Computed values

formula  symmetry  case  method  remark  theoretical band gap [eV]
monoclinic HfTiH2  Pm  -  DFT (r2SCAN)  -  0.0
In3P2Sb  I-4m2  (100) surface, 6.5 Å film  DFT-PBE  doubtful: the gap is so narrow that the bands may be crossed or inverted  0.1
monoclinic Sb4SeTe5  C2/m  (010)-oriented surface, 4.2 Å film  hybrid DFT (HSE06)  -  1.8
K4NaCl5  Immm  (010) surface, 6.2 Å film  DFT-PBEsol  -  4.9
orthorhombic MoReS2Te2  Imm2  (110)-oriented surface, 5.0 Å film  DFT (r2SCAN)  -  0.0
tetragonal NaLiCl2  P4/mmm  -  hybrid DFT (HSE06)  -  7.0
tetragonal Sr4As2O  I4/mmm  (100)-oriented surface, 12.2 Å film  DFT (r2SCAN)  doubtful: so small a gap may close between the k-points  0.0
copper monoxide  -  (101) thin film, about 8 Å thick, with S for the outermost O  AM05  -  0.0
Ge3H  -  sheet, with F for the outermost H  DFT-PBEsol  -  0.2
MgCdZn2O4  Amm2  (010) surface, 8.0 Å film  HSEsol  -  0.6
monoclinic Hf3ZrN4Cl4  Cm  nanosheet, 1 layer  PBE+D3(BJ)  -  2.2
WCrGe2Si2  Amm2  (010) surface, 6.9 Å film  DFT-PBE  doubtful  0.0